First-principles data

triclinic La2AgAuO4 (No. 2) (-1% uniaxial strain along [010]) was studied in r2SCAN-L (remark: doubtful), where its direction-averaged hole mass mh (harmonic mean) equals 0.904 mₑ.
tetragonal Ac2HfN2S2 (No. 139) was studied in MN15-L (remark: doubtful), where its direction-averaged hole mass mh (harmonic mean) equals 0.386 mₑ.